Calculated properties

r²SCAN on r²SCAN+rVV10 geometries gives a surface Ge atom (bonded to 3 Ge, and to In of the adsorbate; 0.3 Å below the adsorbate-free surface's top heavy atom; one of 2 alike) beside the adsorbed product of the step InMe2* → InMe* + Me* (earlier: InMe3 dissociates at its bond to Me) on bare Ge(100), with buckled dimers (p(2×2)) (coverage 0.78 per nm²) (remark: the product may have lower forms) a ground-state q_Bader(Ge) of -0.17 e and a net Bader charge of the core-ionized germanium atom, core-hole charge included of -0.47 e.